Formula & Method & Remark & 300 °C reverse rate constant per site at unit coverages, log10(k/s⁻¹) \\
\hline
the reaction CH2CNCH2* → CH2N* + CH2C* on Al-terminated θ-CuAl2(001) & harmonic transition-state theory on RPBE//rev-vdW-DF2 & the barrier may be too low, as DFT didn't follow the whole path & 3.9 \\
the reaction MoH2Cp2* + H* → MoH2(Cp)* + CpH* on Mo(110) & harmonic transition-state theory on rev-vdW-DF2 & this method missed its lab check on barriers; the saddle is only one stage's, and another may be higher; DFT didn't follow the whole path & 2.0 \\